| Formula | Case | Theory | Remark | BDE at 0 K [eV] |
|---|---|---|---|---|
| gas-phase GeF(OH)2 fragmentation yielding GeF(OH) and OH | - | CCSD(T)//ωB97X-D3(BJ) | not checked against measurements | 1.99 |
| gas-phase RhH(CO)2 fragmentation yielding RhH(CO) and CO | - | PBE0-D3(BJ)//ωB97X-D3(BJ) | not checked against measurements | 1.74 |
| gas-phase dissociation AlMe(NiPr2) → Al(NiPr2) + CH3 | - | ωB97M-V//ωB97X-D3(BJ) | not checked against measurements | 1.51 |
| gas-phase dissociation MoOCl(NMe2) → MoOCl + NMe2 | - | PBE0-D3(BJ)//ωB97X-D3(BJ) | not checked against measurements; a ground state's spin is unsure | 3.27 |
| the gas-phase dissociation Zn(EtCp)2 → Zn(EtCp) + EtCp | - | r2SCAN-D4//ωB97X-D3(BJ) | not checked against measurements | 2.38 |
| the gas-phase dissociation ZrF4(CO) → ZrF3(CO) + F | - | r2SCAN-D4//ωB97X-D3(BJ) | not checked against measurements | 6.20 |
| gas-phase dissociation Nb(O)Me3 → Nb(O)Me2 + CH3 | - | PBE0-D3(BJ)//ωB97X-D3(BJ) | not checked against measurements | 3.04 |
| gas-phase MoO2Cl2(OH2) fragmentation yielding MoO2Cl2 and H2O | - | PBE0-D3(BJ)//ωB97X-D3(BJ) | not checked against measurements | 0.29 |
| splitting of a free ZrCl4(PH3) molecule into neutral ZrCl3(PH3) and Cl fragments | - | ωB97M-V//ωB97X-D3(BJ) | not checked against measurements | 4.66 |
| gas-phase dissociation InH2(OEt) → InH2 + OEt | - | PBE0-D3(BJ)//ωB97X-D3(BJ) | not checked against measurements; a structure keeps a stray imaginary mode | 3.11 |
| the gas-phase dissociation B(SiMe3)Cl2 → BCl2 + SiMe3 | - | B2GP-PLYP-D3(BJ)//ωB97X-D3(BJ) | not checked against measurements | 3.80 |
| splitting of a free MoO2S molecule into neutral MoO2 and S fragments | - | r2SCAN-D4//ωB97X-D3(BJ) | not checked against measurements | 4.38 |
| the gas-phase dissociation C2F5 → CF3CF + F | parent molecule: pentafluoroethyl radical | ωB97M-V//ωB97X-D3(BJ) | not checked against measurements | 4.72 |
| the gas-phase dissociation Al(C5Me5)Me2 → AlMe2 + C5Me5 | - | r2SCAN-D4//ωB97X-D3(BJ) | not checked against measurements | 3.02 |
| gas-phase Mo(OH)3 fragmentation yielding Mo(OH)2 and OH | - | PBE0-D3(BJ)//ωB97X-D3(BJ) | not checked against measurements | 4.35 |
| splitting of a free ScF3 molecule into neutral ScF2 and F fragments | - | CCSD(T)//ωB97X-D3(BJ) | not checked against measurements | 6.92 |